DFT results

r2SCAN run on MoC (molybdenum monocarbide) (space group P-6m2, No. 187), glide on (01-11) with slip vector 1/3[2-1-10] (remark: not checked against measurements) finished: unstable stacking fault energy γ_usf with in-plane relaxation also allowed = 2362 mJ/m², normalized displacement at the GSFE curve maximum, with sideways relaxation also allowed = 0.4
PBEsol on r²SCAN geometries run on CdTe (cadmium(II) telluride) (space group F-43m, No. 216), glide on (111) with slip vector 1/2[1-10], shuffle plane, n-type with a carrier density of 10×10²⁰ cm⁻³ (remark: not checked against measurements) finished: unstable stacking fault energy γ_usf with in-plane relaxation also allowed = 202 mJ/m²
PBEsol on r²SCAN geometries run on NbSi2 (niobium disilicide) (space group P6222, No. 180), [0001](01-10) slip, interplanar spacing 0.66 Å at the slip plane (remark: not checked against measurements) finished: unstable stacking-fault energy, relaxed only along the normal = 3243 mJ/m²
r2SCAN run on TiSi2 (titanium disilicide) (space group Cmcm, No. 63), [001](010) slip, slip between atomic layers separated by 1.58 Å, b > c > a (remark: not checked against measurements) finished: unstable stacking-fault energy, relaxed only along the normal = 2317 mJ/m², normalised shear displacement at the peak of the γ-line, out-of-plane relaxation only = 0.5, peak restoring shear stress from the GSFE curve, normal-only relaxation = 28.93 GPa